| Formula | System | Method | Remark | Enthalpy change of the reaction at 298 K [eV] |
|---|---|---|---|---|
| reaction MoHCp(CO)3(g) + 5 H2O2(g) → Mo(s) + 5 CO2(g) + 3 CO(g) + 8 H2(g) | - | ωB97M(2) with measured sublimation enthalpies | the same calculation in ωB97M-V missed its lab check | -13.10 |
| the reaction Rh(cod)Cp(g) + 13 NH3(g) → Rh(s) + 13 HCN(g) + 43/2 H2(g) | cod: 1,5-cyclooctadiene | CCSD(T) with measured sublimation enthalpies | - | 21.80 |
| the reaction Ru(PhEt)(chd)(g) + 14 O2(g) → Ru(s) + 14 CO2(g) + 9 H2(g) | PhEt: ethylbenzene, chd: 1,3-cyclohexadiene | CCSD(T) with measured sublimation enthalpies | - | -59.31 |
| formation of solid IrAl from IrCl(CO)3(g) and 2 Al(CH3)3(g) with release of Al(CH3)2Cl(g), 3 CO(g) and 4 CH3(g) | - | ωB97M-V with measured sublimation enthalpies and rev-vdW-DF2's formation energy of the solid | this method missed its lab check | 5.05 |
| reaction Ni(tmeda)Cl2(g) + 8 SiH2Cl2(g) → NiSi2(s) + tmeda(g) + 6 SiHCl3(g) + 5 H2(g) | tmeda: tetramethylethylenediamine | ωB97M(2) with measured sublimation enthalpies and rev-vdW-DF2's formation energy of the solid | the same calculation in ωB97M-V missed its lab check | -1.78 |
| reaction 2 MoOCl4(g) + 7 SiH2Cl2(g) → MoSi2(s) + MoO2Cl2(g) + 5 SiCl4(g) + 7 H2(g) | - | ωB97M(2) with measured sublimation enthalpies and rev-vdW-DF2's formation energy of the solid | the same calculation in ωB97M-V missed its lab check | -7.12 |
| reaction IrCl(CO)3(g) + 1/4 [AlH(CH3)2]2(g) → Ir(s) + 1/2 Al(CH3)Cl2(g) + 3 CO(g) + 1/2 CH4(g) | - | ωB97M(2) with measured sublimation enthalpies | the same calculation in ωB97M-V missed its lab check | 0.54 |
| the reaction Pt(CH3)2(cod)(g) + 1/2 Si2Cl6(g) → PtSi(s) + CH2CHCCH(g) + 1/2 C2H4(g) + 3/2 C2H2(g) + 2 CH3(g) + 3 HCl(g) | cod: 1,5-cyclooctadiene | ωB97M-V with measured sublimation enthalpies and rev-vdW-DF2's formation energy of the solid | this method missed its lab check | 9.32 |